DFT results

| crystal | space group | system | theory | remark | WF [eV] |
|---|---|---|---|---|---|
| AgInSn2 | P4/mmm | (110) surface, 4.7 Å film | optB88-vdW | - | 4.51 |
| Lu1 Sn2 | - | film with its surfaces parallel to the (001) planes, about 8 Å thick | r²SCAN+SOC | - | 4.01 |
| Al1 Pt1 Y4 Zn2(11$\bar{2}$0) surface | R$\bar{3}$m, no. 166 | 12.4 Å film | HSE06 | - | 3.60 |
| PdS | P63/mmc | (11-20) surface, 7.2 Å film | r2SCAN | - | 5.29 |
| Al1 Au1 Ca1 Sr1(110) surface | Amm2, no. 38 | 10.9 Å film | r2SCAN | - | 3.10 |
| AgTeF6 | Fm-3m | (001) surface, 8.6 Å film | TM | - | 6.48 |
| Ag3 Au1 Ba3 | - | film with its surfaces parallel to the (100) planes, about 11 Å thick (on the ordered crystal's own axes), with Zn for the outermost Ag | PBEsol | - | 2.43 |
| Rh2AgGa2 | P4/mbm | (100) surface, 14.2 Å film | HSE06 | - | 4.32 |
| Au1 Nb2(100) surface | P4/nmm, no. 129 | 8.4 Å film | HSE06 | - | 3.67 |
| Pd1 Pt2 Sr6 | - | film with its surfaces parallel to the (10$\bar{1}$0) planes, about 13 Å thick (on the ordered crystal's own axes), with Au for the outermost Pt | HSE06 | - | 2.66 |
| Fe1 Ta1(110) surface | Pm$\bar{3}$m, no. 221 | 4.3 Å film | PBEsol | doubtful | 4.49 |
| In2 N1 Zr6(111) surface | Fm$\bar{3}$m, no. 225 | 20.6 Å film | PBEsol | - | 4.17 |
| Ir1 Ta8(110) surface | I4/mmm, no. 139 | 6.8 Å film | HSE06 | - | 4.94 |
| Ga2 Rh1 Sc3(110) surface | P4/mmm, no. 123 | 7.0 Å film | r²SCAN+D3(BJ)-ATM | - | 3.92 |
| Mn6 Pd1 Rh5(010) surface | Cmmm, no. 65 | 12.7 Å film | HSE06 | - | 4.38 |
| Ag1 Cu2 Ni1(11$\bar{2}$0) surface | R$\bar{3}$m, no. 166 | 5.2 Å film | HSE06 | doubtful | 4.14 |
| ordered Hf$_{0.5}$Ti$_{0.5}$C(100) surface | Pmmn, no. 59 | 9.5 Å film | MVS | - | 3.40 |
| LaAu3Al3 | Pmmn | (100) surface, 8.8 Å film | PBEsol | - | 4.14 |
| C1 Hf2 N2 Nb1(110) surface | I4mm, no. 107 | 11.2 Å film | PBEsol | - | 2.89 |
| Bi2 La3 S1(11$\bar{2}$0) surface | P$\bar{3}$m1, no. 164 | 6.7 Å film | HISS | - | 3.30 |
| Ag2 S3 Sb1(010) surface | Imm2, no. 44 | 11.8 Å film | LDA | doubtful | 5.61 |
| Ag1 Sr2(100) surface | Pnma, no. 62 | 8.8 Å film | r2SCAN | - | 2.65 |
| Al1 Fe1 Mn1 Mo1(110) surface | F$\bar{4}$3m, no. 216 | 6.1 Å film | rev-vdW-DF2 | - | 4.97 |
| Ni1 Si2 Sr1(11$\bar{2}$0) surface | R3m, no. 160 | 7.8 Å film | r²SCAN+rVV10 | - | 3.40 |